Simulation summary

Task: estimate the GGA-PBEsol result for TaN (space group P-6m2) (WC-type structure, in biaxial tension in (11-20), equal strains in the plane, free along its normal) (remark: not checked against measurements).
Answer: ideal biaxial strength (first peak of the true stress) 54.3 GPa and engineering biaxial strain at the peak stress 12 %